Calculated properties

Q: What does r2SCAN on r2SCAN+rVV10 geometries give for the reaction Si-H + HBr → Si-Br + H2 of one molecule with one Si-H bond in hydrogenated amorphous SiCN with 21 atomic percent hydrogen (simulated as Si₄₆N₃₂C₂₆H₂₈) (cleavage of one 1.49 Å bond chosen for a low-lying transition state, between an attacked Si bonded to 1 H and 3 C and a leaving H bonded to 1 Si) (remark: not checked against measurements; the glass is a bond-switching model; this glass's gap and easiest reactions may be those of defects)?
A: The reactant complex energy with respect to the isolated molecule and the empty glass is 0.19 eV.